First-principles data

Q: What does RPBE//rev-vdW-DF2 give for the reaction Ni(PF3)2* → Ni(PF3)* + PF3* on Al/Ni-terminated NiAl(110) (remark: this method puts whole depositions too far uphill)?
A: The reaction energy (each species adsorbed separately) is 0.26 eV.

Q: What does r²SCAN+rVV10 give for the reaction OH* + PhPO3H2 → C6H6O3P* + H2O (PhPO3H2 = phenylphosphonic acid) on amorphous HfO2 surface with an OH density of 6.7 nm⁻² (1.19 nm² supercell) (remark: not checked against measurements; one patch of a glass that a learned potential made; other bonds change too)?
A: The reaction energy (from the separated reactants to the separated products) is -0.09 eV and the desorption energy of the gaseous product is 2.16 eV.

Task: estimate the RPBE//rev-vdW-DF2 result for CH3CHCHC* → CH2CHCHC* + H* on Al/Ir-terminated IrAl(110) (remark: not checked against measurements).
Answer: reaction energy (each species adsorbed separately) -0.25 eV

Task: estimate the optB88-vdW//rev-vdW-DF2 result for the reaction TiI4* + SiH3* → TiI3* + SiH3I* on Si-terminated TiSi(210) (axes b < c < a) (remark: this method puts whole depositions too far uphill).
Answer: reaction energy (each species adsorbed separately) -0.08 eV